First-principles data

| Formula | Case | Functional | Remark | Shortest distance from the molecule's Cl to the surface's Hf [Å] | Shortest distance from the molecule's Hf to the surface's O [Å] | Precursor Hf height above the top non-hydrogen atom of the undisturbed layer [Å] | Bader charge of the adsorbate [e] |
|---|---|---|---|---|---|---|---|
| amorphous HfO2 surface with an OH density of 6.7 nm⁻² | HfCl4 adsorbed on a full inhibitor layer of trichloro(propyl)silane (bound by Si(nPr)Cl3 + H* → SiC3H7Cl2* + HCl; 2.5 per nm²), less one molecule per cell,, 1.19 nm² of surface per supercell | r2SCAN+rVV10 | one patch of a glass that a learned potential made | 3.02 | 2.20 | -3.7 | -0.11 |